Simulation summary

crystal & system & theory & remark & q$_{stable}$ (E$_F$ = E$_{VBM}$ of bixbyite In$_2$O$_3$) [e] & energetically favored defect charge for a Fermi energy at the bottom of the bixbyite In$_2$O$_3$ conduction band [e] \\
\hline
an O vacancy with added 2 H near the interface of amorphous Al2O3 on bixbyite In2O3(001) & 0.0 Å into the bixbyite In2O3 from interface 1 & HSE06 & one site in one model; shallow levels aren't counted; the passivant doesn't stay bonded at the defect; a nearby site is lower; a lower state of another sort isn't counted; its depth differs with its charge & 4 & 2 \\